DFT results

monoclinic hafnia, In_{Hf}-In_{Hf} pair, q = 0 | r2SCAN meta-GGA | Bader charge of O (one atom 1.3 Å from the defect's centre) -1.33 e | Bader charge of O (one atom 2.0 Å from the defect's centre) -0.71 e | Bader charge of O (one atom 2.4 Å from the defect's centre) -1.29 e | Bader charge of O (one atom 2.7 Å from the defect's centre) -1.33 e | Bader charge of O (one atom 2.9 Å from the defect's centre) -1.33 e | Bader charge of O (one atom 3.0 Å from the defect's centre) -1.35 e